First-principles data

Q: What does rev-vdW-DF2 give for AgAuI4 [C2/m, #12]?
A: The min. optical phonon freq. at Γ (imag. as negative) is 27.60 1/cm, the R at 589 nm is 12.43 %, the 589 nm refractive index is 1.367, the optical extinction coefficient at a wavelength of 589 nm is 0.801, the 193 nm refractive index is 1.313 and the optical extinction coefficient at a wavelength of 193 nm is 1.337.